With r²SCAN, we obtain for substitutional silicon on the niobium site in cubic CNb in Fm-3m (remark: not checked against measurements) a solution energy (against bulk Si and bulk Nb) of 3.59 eV.
Calculations on the sulfur interstitial in tetragonal Al3Ti in I4/mmm (most stable site, S next to 2 Ti and 4 Al, S taken from S2 gas) with PBEsol on rescaled r²SCAN geometries (remark: not checked against measurements) yield a solution energy (without zero-point energy) of 0.84 eV and a solution energy (with zero-point energy from r2SCAN) of 0.88 eV.
Calculations on a substitutional osmium atom in cubic Mo in Im-3m with RPBE on r²SCAN geometries (remark: not checked against measurements) yield a solution energy (against bulk Os) of 0.52 eV.
Calculations on substitutional antimony on the nickel site in trigonal Al3Ni2 in P-3m1 with PBEsol on r²SCAN geometries (remark: not checked against measurements; may not be converged with the cell's size) yield a solution energy (against bulk Sb and bulk Ni) of 3.40 eV.
Calculations on substitutional sodium on the silicon site in hexagonal NbSi2 in P6_222 with PBEsol on r²SCAN geometries (remark: not checked against measurements) yield a solution energy (against bulk Na and bulk Si) of 3.54 eV.
Calculations on substitutional osmium on the tungsten site in trigonal CW2 in P-31m with optB86b-vdW on r²SCAN geometries (remark: not checked against measurements) yield a solution energy (against bulk Os and bulk W) of 1.15 eV.
Calculations on Os on N's site in Ta4N5 in I4/m (the lowest of the inequivalent sites) with RPBE on r²SCAN geometries (remark: not checked against measurements) yield a solution energy (against bulk Os and N2) of 4.60 eV.
Calculations on the gallium interstitial in orthorhombic Si2Zr in Cmcm with PBEsol on r²SCAN geometries (remark: not checked against measurements; it pushes an atom of Si off its site) yield a solution energy (against bulk Ga) of 2.82 eV.
Calculations on Sb on Ru's site in RuAl in Pm-3m with PBEsol on r²SCAN geometries (remark: not checked against measurements; may not be converged with the cell's size) yield a solution energy (against bulk Sb and bulk Ru) of 1.50 eV.
With optB86b-vdW on r²SCAN geometries, we obtain for substitutional palladium on the ruthenium site in tetragonal Al3Ru2 in I4/mmm (remark: not checked against measurements) a solution energy (against bulk Pd and bulk Ru) of -0.39 eV.
Calculations on substitutional sodium on the silicon site in orthorhombic IrSi in Pnma with optB86b-vdW on r²SCAN geometries (remark: not checked against measurements; may not be converged with the cell's size) yield a solution energy (against bulk Na and bulk Si) of 3.51 eV.
Calculations on substitutional rhenium on the rhodium site in cubic AlRh in Pm-3m (rich limits set by the pure elements or spontaneous vacancies, ignoring other compounds) with r²SCAN (remark: not checked against measurements) yield a solution energy (Rh-rich, Re from bulk Re) of 1.55 eV and a solution energy (Al-rich, Re from bulk Re) of -0.23 eV.
With r²SCAN, we obtain for substitutional sodium on the aluminum site in cubic Al2Au in Fm-3m (remark: not checked against measurements) a solution energy (against bulk Na and bulk Al) of 1.28 eV.
With r²SCAN+rVV10 on rescaled r²SCAN geometries, we obtain for one C atom captured by the Al monovacancy in cubic AlMo3 in Pm-3n (C next to 6 Mo, including the vacancy's formation, C taken from CH4 with release of H2, removed Al referred to the pure element) (remark: not checked against measurements) a solution energy (without zero-point energy) of 5.66 eV and a solution energy (with zero-point energy from r2SCAN) of 5.04 eV.
Calculations on one Ne atom in a-LaAlO3 (at one cell's lowest site, centred 2.56 Å from the nearest atom of the undisturbed glass, closest contact Ne to O 2.64 Å) with rev-vdW-DF2 on r²SCAN+rVV10 geometries (remark: not checked against measurements; a learned potential made the glass) yield a solution energy (from the free gas, negative if bound) of 0.45 eV.
Calculations on a single interstitial Rh atom in a-Al3O3N (charge +1, Fermi level at mid-gap, mean over cells' lowest sites) with DD-PBE0 on r²SCAN geometries (remark: not checked against measurements; a learned potential made the glass) yield a solution energy (against a free Rh atom) of -2.29 eV.